DFT results

- InMo [Pm-3m]: LDA volume 17.2 Å³/atom
- SnSi2O6 [C222]: SevenNet-0 (machine-learned potential) volume 16.6 Å³/atom
- Cu2GaBSe4 [I-4]: MACE-MPA-0 (machine-learned potential) volume 20.1 Å³/atom
- InGaSc2O6 [R3]: MACE-MPA-0 (machine-learned potential) volume 11.8 Å³/atom